Computed values

Crystal; Space group; Case; Method; Remark; Result
Cr3WB4 (chromium tungsten boride); Pc, #7; +2.4% biaxial strain in the (001) plane, other dimensions held; DFT-PBEsol; -; "DOS within ~0.4 eV of EF 0.632 states/eV per atom; energy relative to the unstrained structure 22.94 meV atom⁻¹; mean in-plane normal stress in the tension-positive convention 16.73 GPa"
MgPbSnSe3 (magnesium lead tin selenide); P3m1, #156; -; DFT (LDA); -; formation enthalpy -0.71 eV/atom
BaCaSn2O6 (barium calcium tin oxide); Amm2, #38; -; mBJ; -; calculated smallest direct gap 3.257 eV
Y-Ag-Al compound YAgAl; C2/m, #12; -; HSE12s; -; calculated VBM–CBM gap 0.00 eV
Fe-Pt-Ni compound FePt6Ni; P4/mmm, #123; -; DFT-r2SCAN; doubtful: it includes the strain energy of another functional's geometry; formation enthalpy -0.17 eV/atom
HfAl2F8; C2/m; -; DFT (LDA); doubtful; me* 8.42 m_e
Rh21B6Sn2; Fm-3m, #225; -; MACE-MPA-0 (machine-learned potential); without LO-TO splitting; highest optical phonon frequency at Γ 356 cm^-1
Zn4Se3S; P-43m, #215; -; SevenNet-0 (machine-learned potential); -; "VRH shear modulus G 23.74 GPa; VRH Young's modulus 63.05 GPa; elastic stiffness constant C11 80.07 GPa; elastic stiffness constant C12 51.61 GPa; elastic stiffness constant C44 33.45 GPa; Poisson's ratio (Voigt–Reuss–Hill average) 0.328"
Zr-Mn-Cu compound Zr2MnCu; Immm, #71; +3% biaxial strain in the (001) plane, other dimensions held; MACE-MPA-0 (machine-learned potential); -; "energy relative to the unstrained structure 19.48 meV atom⁻¹; mean in-plane normal stress in the tension-positive convention 5.585 GPa"
BiTeF; P63mc, #186; -; r2SCAN+D3(BJ); -; "reciprocal of the direction-averaged inverse hole effective mass 0.432 m_e; VRH shear modulus G 10.45 GPa; VRH Young's modulus 28.43 GPa; elastic stiffness constant C11 78.06 GPa; elastic stiffness constant C12 28.75 GPa"
Co-Al-Ga compound Co6Al5Ga3; Pm, #6; -; DFT-r2SCAN; -; formation enthalpy -0.33 eV/atom
CuAlSnSe4 (copper aluminum tin selenide); Imma, #74; -; PET-OMat-S (machine-learned potential); -; average volume per atom 22.9 A^3/atom
MoSn3S6Se2; C2/m, #12; at 3 GPa; DFT-PBEsol; -; average volume per atom 21.7 A^3/atom
Sr3Ru2O7 (strontium ruthenium oxide); I4/mmm, #139; -2% biaxial strain in the (110) plane; DFT-HSE06; -; calculated VBM–CBM gap 0.00 eV
Ge3SiC4; P-6m2, #187; -2% uniaxial strain along [11-20]; r2SCAN+rVV10; -; average Poisson strain 0.365 %
Sc3Ag2Si4; C2/m; -; SevenNet-l3i5 (machine-learned potential); -; "VRH shear modulus G 29.43 GPa; VRH Young's modulus 79.77 GPa; Poisson's ratio (Voigt–Reuss–Hill average) 0.355; polycrystalline P-wave velocity 5.220 km/s; speed of sound (shear waves, polycrystal) 2.473 km/s; elastic Debye temperature θD 317.6 K"
Ni3Si4; C2/m; +2.4% biaxial strain in the (010) plane; DFT-r2SCAN; -; average volume per atom 12.8 A^3/atom
Zr4CN; I-4m2; -; MACE-MPA-0 (machine-learned potential); -; average volume per atom 16.7 A^3/atom
CaInVF6 (calcium indium vanadium fluoride); P312, #149; -1% uniaxial strain along [0001]; TASK; -; total magnetic moment per atom 0.22 μB per atom
GeHfO3; Pm-3m, #221; at 3 GPa; DFT-HSE06; -; me* 0.30 m_e
B2 WMo; Pm-3m, #221; -1% biaxial strain in the (001) plane; DFT-PBEsol; -; lowest optical-branch frequency at the BZ center (negative for an imaginary mode) 193.2 cm^-1
HfGa2-type TiAl2; -; -0.8% biaxial strain in the (100) plane; DFT-PBEsol; -; "DOS within ~0.4 eV of EF 0.451 states/eV per atom; energy relative to the unstrained structure 1.569 meV atom⁻¹; mean in-plane normal stress in the tension-positive convention -1.919 GPa"
Rb2SiH6; Fm-3m, #225; -3% biaxial strain in the (111) plane, other dimensions held; mTASK; -; reciprocal of the direction-averaged inverse hole effective mass 2.424 m_e
NpAsTe; P4/nmm; -; DFT (LDA); -; average volume per atom 23.2 A^3/atom
In7P2As3Sb2; R3m, #160; +1.5% uniaxial strain along [0001], other dimensions held; PET-OMat-S (machine-learned potential); -; "energy relative to the unstrained structure 1.812 meV atom⁻¹; uniaxial stress (tension positive) 1.273 GPa"
BaPtGe2 (barium platinum germanide); R-3m, #166; -; DFT-r2SCAN; -; "D_calc 8.390 g/cm^3; nearest-neighbor distance averaged over all atoms 2.769 Å; lattice constant a 4.274 Å; c-axis lattice parameter 17.93 Å; average Pt-site bond length (6 nearest neighbors) 2.589 Å"
LiBrF6; R-3m, #166; -; DFT-PBEsol; -; calculated VBM–CBM gap 3.44 eV
Mo-W-Pt compound MoWPt4; C2/m, #12; +1.6% biaxial strain in the (100) plane; MGGAC; -; calculated VBM–CBM gap 0.00 eV
Ir7Ga3; C2/m; on the lattice of Co7Ga3; DFT-HSE06; doubtful: a control may not isolate what it is meant to, or may not be quite as described; DOS within ~0.2 eV of EF 0.305 states/eV per atom
perovskite KMgF3; Pm-3m, #221; -; DFT (LDA); -; calculated VBM–CBM gap 6.93 eV
Ag-Cu-Au compound AgCu3Au3; I4mm, #107; -; DFT-PBEsol; -; lowest optical-branch frequency at the BZ center (negative for an imaginary mode) 49.79 cm^-1
La-Pt-Zn-Sn compound La2Pt3ZnSn4; P-4m2, #115; +3% biaxial strain in the (001) plane; SevenNet-l3i5 (machine-learned potential); -; "energy relative to the unstrained structure 5.881 meV atom⁻¹; mean in-plane normal stress in the tension-positive convention 1.284 GPa"